* Co3AgAl3 [#107]: PBEsol electronic density of states near the Fermi level (within about 0.2 eV) 0.695 states/eV per atom, spin polarisation of the electronic states near the Fermi level -43.91 %, largest atomic spin magnetic moment 1.772 μB
* ZrAu2Al [#225]: PBEsol electronic density of states near the Fermi level (within about 0.2 eV) 0.349 states/eV per atom, Voigt–Reuss–Hill shear modulus 23.93 GPa, isotropic Young's modulus in the Voigt–Reuss–Hill (VRH) scheme 68.25 GPa, elastic stiffness coefficient c11 168.1 GPa, elastic stiffness coefficient c12 146.1 GPa, elastic stiffness coefficient c44 39.98 GPa
* ScC2 [C2/c]: HSE06 electronic density of states near the Fermi level (within about 0.2 eV) 0.224 states/eV per atom
* FeIr4Al3 [#123]: LDA electronic density of states near the Fermi level (within about 0.2 eV) 0.639 states/eV per atom, spin polarisation of the electronic states near the Fermi level -72.97 %, largest atomic spin magnetic moment 2.943 μB
* BaAuPdGe2 [I-4m2]: r2SCAN electronic density of states near the Fermi level (within about 0.2 eV) 0.538 states/eV per atom
* In2GeO2 [#139]: PBEsol electronic density of states near the Fermi level (within about 0.2 eV) 0.415 states/eV per atom
* BaLi2Ga [#166]: optB86b-vdW electronic density of states near the Fermi level (within about 0.2 eV) 0.762 states/eV per atom, average electron speed at the Fermi level 3.724 10⁵ m/s
* LaIr2AsSi [#107]: r2SCAN electronic density of states near the Fermi level (within about 0.2 eV) 0.350 states/eV per atom
* Mo4Ag [#87]: rev-vdW-DF2 electronic density of states near the Fermi level (within about 0.2 eV) 0.950 states/eV per atom
* Mo2Si [#162], -0.75% biaxial strain parallel to (0001): r2SCAN electronic density of states near the Fermi level (within about 0.2 eV) 0.420 states/eV per atom, ΔE vs. the undeformed cell 1.089 meV atom⁻¹, mean in-plane stress (negative in compression) -1.236 GPa
* V5Mo3 [#123]: rSCAN electronic density of states near the Fermi level (within about 0.2 eV) 1.038 states/eV per atom
* Co3CuNi4 [#123], using the Co3CuAl4 cell parameters: mBEEF electronic density of states near the Fermi level (within about 0.2 eV) 0.953 states/eV per atom, spin polarisation of the electronic states near the Fermi level -66.66 %, largest atomic spin magnetic moment 2.044 μB
* FePt2Ni [P2/m]: PBEsol electronic density of states near the Fermi level (within about 0.2 eV) 0.952 states/eV per atom, average electron speed at the Fermi level 3.388 10⁵ m/s, spin polarisation of the electronic states near the Fermi level -60.11 %, largest atomic spin magnetic moment 2.973 μB
* BaHgGe [#194]: PBEsol+D3(BJ) (remark: doubtful) electronic density of states near the Fermi level (within about 0.2 eV) 0.203 states/eV per atom
* CaAg6Sn2 [P4/mmm]: HSE06 electronic density of states near the Fermi level (within about 0.2 eV) 0.219 states/eV per atom
* Ta3Sb4 [#139], using the Zr3Sb4 cell parameters: LAK electronic density of states near the Fermi level (within about 0.2 eV) 0.539 states/eV per atom
* Ti2RuAl2 [#160]: PBEsol electronic density of states near the Fermi level (within about 0.2 eV) 0.740 states/eV per atom
* TiC (titanium(IV) carbide) [#194], pressurized to 4 GPa: HSE06 electronic density of states near the Fermi level (within about 0.2 eV) 0.166 states/eV per atom, average electron speed at the Fermi level 6.187 10⁵ m/s
* Sn2TiTe2Se4 [#12]: r2SCAN electronic density of states near the Fermi level (within about 0.2 eV) 0.391 states/eV per atom
* Ta2W3 [#166], -1.5% axial strain in the [0001] direction: PBEsol electronic density of states near the Fermi level (within about 0.2 eV) 0.501 states/eV per atom, ΔE vs. the undeformed cell 3.797 meV atom⁻¹, uniaxial tensile stress (negative in compression) -4.660 GPa
* TiAl8 [#139]: PBEsol electronic density of states near the Fermi level (within about 0.2 eV) 0.560 states/eV per atom, Voigt–Reuss–Hill shear modulus 19.95 GPa, isotropic Young's modulus in the Voigt–Reuss–Hill (VRH) scheme 55.82 GPa, elastic stiffness coefficient c11 110.5 GPa, elastic stiffness coefficient c12 91.77 GPa, elastic stiffness coefficient c13 70.62 GPa
* elemental bismuth-IV, -2.25% biaxial strain in (010), no Poisson relaxation: HSE06 electronic density of states near the Fermi level (within about 0.2 eV) 0.424 states/eV per atom, ΔE vs. the undeformed cell 12.69 meV atom⁻¹, mean in-plane stress (negative in compression) -3.060 GPa
* Ti3Ru5Al2 [#123]: r2SCAN (remark: doubtful) electronic density of states near the Fermi level (within about 0.2 eV) 0.421 states/eV per atom
* ordered Cd0.8Hg0.2S [#166]: vdW-DF electronic density of states near the Fermi level (within about 0.2 eV) 0.209 states/eV per atom
* WNb2O6 [#5], using the WTi2O6 cell parameters: PBEsol electronic density of states near the Fermi level (within about 0.2 eV) 0.655 states/eV per atom
* Sc2SbTe [#59], using the Sc2SbSe cell parameters: PBEsol electronic density of states near the Fermi level (within about 0.2 eV) 0.464 states/eV per atom, Voigt–Reuss–Hill shear modulus 48.87 GPa, isotropic Young's modulus in the Voigt–Reuss–Hill (VRH) scheme 127.0 GPa, Hill-averaged Poisson ratio 0.299, longitudinal sound velocity v_l (polycrystalline) 5.217 km s⁻¹, speed of sound (shear waves, polycrystal) 2.794 km s⁻¹
* YTiH6 [#225]: LDA electronic density of states near the Fermi level (within about 0.2 eV) 0.664 states/eV per atom, spin polarisation of the electronic states near the Fermi level 78.72 %, largest atomic spin magnetic moment 0.433 μB
* Ir2Ag3 [#166]: PBEsol electronic density of states near the Fermi level (within about 0.2 eV) 0.941 states/eV per atom
* NiAs-type AlAs [P63/mmc]: PBEsol electronic density of states near the Fermi level (within about 0.2 eV) 0.215 states/eV per atom, average electron speed at the Fermi level 6.396 10⁵ m/s, Voigt–Reuss–Hill shear modulus 37.80 GPa, isotropic Young's modulus in the Voigt–Reuss–Hill (VRH) scheme 99.56 GPa, elastic stiffness coefficient c11 142.9 GPa, elastic stiffness coefficient c12 60.90 GPa; vs experiment: AlAs (F-43m): shear modulus 42.4 GPa, Young's modulus 116 GPa
* Sc3Ag2 [#139]: HSE06 electronic density of states near the Fermi level (within about 0.2 eV) 0.576 states/eV per atom, Voigt–Reuss–Hill shear modulus 38.70 GPa, isotropic Young's modulus in the Voigt–Reuss–Hill (VRH) scheme 98.57 GPa, elastic stiffness coefficient c11 100.3 GPa, elastic stiffness coefficient c12 59.52 GPa, elastic stiffness coefficient c13 54.72 GPa
* Zr2PdMn3Al2 [#156], +1.6% biaxial strain in (10-10), no Poisson relaxation: PBEsol electronic density of states near the Fermi level (within about 0.2 eV) 1.041 states/eV per atom, spin polarisation of the electronic states near the Fermi level -29.75 %, largest atomic spin magnetic moment 3.124 μB, ΔE vs. the undeformed cell 5.812 meV atom⁻¹, mean in-plane stress (negative in compression) 3.634 GPa
* Ti2SiGe [C2/m], -0.5% biaxial strain in the (100) plane: PBEsol electronic density of states near the Fermi level (within about 0.2 eV) 0.525 states/eV per atom, ΔE vs. the undeformed cell 0.379 meV atom⁻¹, mean in-plane stress (negative in compression) -0.777 GPa